{"compound": "hexagonal tantalum diboride", "system": "-3% uniaxial strain along [11-20], other dimensions held", "method": "PET-MAD-S 1.6 (machine-learned potential)", "lowest optical phonon frequency at Γ (imaginary shown as negative) [cm-1]": 416.6}
{"compound": "ordered PtS₁.₅Te₀.₅", "space_group": "P3m1", "method": "rev-vdW-DF2", "lowest optical phonon frequency at Γ (imaginary shown as negative) [cm-1]": 34.97}
{"compound": "Al₂TlCo₃", "space_group": "P4/mmm", "method": "PET-OMat-S (machine-learned potential)", "lowest optical phonon frequency at Γ (imaginary shown as negative) [cm-1]": 75.56}
{"compound": "Ir2B", "space_group": "Pnnm", "method": "PET-OMAD-S (machine-learned potential)", "lowest optical phonon frequency at Γ (imaginary shown as negative) [cm-1]": -41.78}
{"compound": "TaTlBa₂O₆", "space_group": "Fm3̄m", "system": "+1.6% uniaxial strain along [001], other dimensions held", "method": "DFT (PBEsol)", "lowest optical phonon frequency at Γ (imaginary shown as negative) [cm-1]": -114.9}
{"compound": "Al₂Pt₄ZrY", "space_group": "P6̄m2", "method": "PET-OMat-S (machine-learned potential)", "lowest optical phonon frequency at Γ (imaginary shown as negative) [cm-1]": 62.90}
{"compound": "Ba2PbSnSe3S", "space_group": "Pm", "method": "HSE06 hybrid DFT", "lowest optical phonon frequency at Γ (imaginary shown as negative) [cm-1]": 25.93}
{"compound": "TiPd2Zn", "space_group": "P4/mmm", "method": "DFT (PBEsol)", "lowest optical phonon frequency at Γ (imaginary shown as negative) [cm-1]": 119.5}
{"compound": "zirconium monotelluride", "space_group": "P4/nmm", "system": "+2.4% biaxial strain in the (001) plane", "method": "r²SCAN+D3(BJ)", "remark": "doubtful", "lowest optical phonon frequency at Γ (imaginary shown as negative) [cm-1]": 31.64}
{"compound": "Ga5Al3P8", "space_group": "P3m1", "method": "PET-OMat-S (machine-learned potential)", "lowest optical phonon frequency at Γ (imaginary shown as negative) [cm-1]": 38.42, "average κL at 300 K [W m-1 K-1]": 44.94, "κL perpendicular to c at 300 K [W m-1 K-1]": 52.54, "κph ∥ c at 300 K [W m-1 K-1]": 29.75, "directionally averaged lattice thermal conductivity at 300 K without isotope scattering [W m-1 K-1]": 46.29}
{"compound": "MoWHfTa", "space_group": "F4̄3m", "method": "DFT (PBEsol)", "lowest optical phonon frequency at Γ (imaginary shown as negative) [cm-1]": 157.6, "λe-ph": 0.654, "electronic mean free path at T = 300 K [nm]": 5.295}
{"compound": "Hg₃PI₃", "space_group": "Pm", "method": "HSE06 hybrid DFT", "lowest optical phonon frequency at Γ (imaginary shown as negative) [cm-1]": 17.86}
{"compound": "Ga₂CuAuO₄", "space_group": "P6̄m2", "system": "at 16 GPa", "method": "r2SCAN meta-GGA", "lowest optical phonon frequency at Γ (imaginary shown as negative) [cm-1]": 37.89}
{"compound": "ordered Mg₀.₂₅Cd₀.₇₅S", "space_group": "C2/m", "method": "SevenNet-l3i5 (machine-learned potential)", "lowest optical phonon frequency at Γ (imaginary shown as negative) [cm-1]": 61.43}
{"compound": "GaIn₂Y₆P₃", "space_group": "C2/m", "system": "+0.5% biaxial strain in the (010) plane", "method": "PET-OMat-S (machine-learned potential)", "lowest optical phonon frequency at Γ (imaginary shown as negative) [cm-1]": 45.53}
{"compound": "B₂NP", "space_group": "P4̄m2", "system": "at 8 GPa", "method": "HSE06 hybrid DFT", "lowest optical phonon frequency at Γ (imaginary shown as negative) [cm-1]": 433.2}